First-principles data

Tl2SeCl4Br2 in I4/mmm, under biaxial strain of -3% in the (001) plane | DFT-LDA | directional harmonic mean hole mass ⟨1/m_h*⟩⁻¹: 1.248 m_0
YAuSnS3 in Cmcm, +1.5% (001) biaxial strain, out-of-plane dimension fixed | r2SCAN meta-GGA | directional harmonic mean hole mass ⟨1/m_h*⟩⁻¹: 0.379 m_0 | E_strained − E_unstrained: 3.021 meV per atom | avg. in-plane stress (+ = tension): 1.351 GPa
Al6N5As in R3, under biaxial strain of +1% in the (0001) plane | r2SCAN meta-GGA | directional harmonic mean hole mass ⟨1/m_h*⟩⁻¹: 0.836 m_0 | E_strained − E_unstrained: 2.714 meV per atom | avg. in-plane stress (+ = tension): 3.734 GPa
GaAl4As4Sb in Imm2, +1.5% biaxial strain in the (001) plane, other dimensions held | DFT (PBEsol) | directional harmonic mean hole mass ⟨1/m_h*⟩⁻¹: 0.187 m_0 | E_strained − E_unstrained: 4.863 meV per atom | avg. in-plane stress (+ = tension): 2.145 GPa
CTe2 in P4_2/mnm | r2SCAN+D3(BJ) | directional harmonic mean hole mass ⟨1/m_h*⟩⁻¹: 0.519 m_0
AlSiO3 in P-31m, +1.5% (0001) biaxial strain, out-of-plane dimension fixed | GLLB-SC | directional harmonic mean hole mass ⟨1/m_h*⟩⁻¹: 0.947 m_0
Mg7S2Te5 in R3m | r2SCAN meta-GGA | directional harmonic mean hole mass ⟨1/m_h*⟩⁻¹: 0.593 m_0
wolframite InTaO4 in P2/c | r2SCAN+rVV10 | directional harmonic mean hole mass ⟨1/m_h*⟩⁻¹: 1.992 m_0